Simulation summary

We ran r2SCAN on interstitial N near the interface of amorphous HfO2 on amorphous InGaZn4O7 (0.6 Å into the amorphous HfO2 from interface 2, bonded to 3 O at charge +5, bonded to 1 Hf + 1 In + 1 O + 1 Zn at charge -1) (remark: one site in one model; one charge is only metastable; includes a wider rearrangement of the stack; its depth differs with its charge; the same calculation in HSE06 missed its lab check) and found that its +2/+1 trap level above the valence band edge of amorphous InGaZn$_{4}$O$_{7}$ is 1.44 eV.